Formula & Symmetry & Case & Method & DOS near EF (about ±0.2 eV) [states/eV per atom] \\
\hline
Al2Cu & P-3m1 & - & PBEsol & 0.268 \\
Li₂CuO₂ (lithium copper oxide) & Immm, orthorhombic & - & SCAN & 0.606 \\
δ-TiH2 & Fm-3m & (110) surface, 13.9 Å film & r2SCAN & 0.507 \\
hcp Pt(112̄0) & - & 8.3 Å film & PBE & 2.153 \\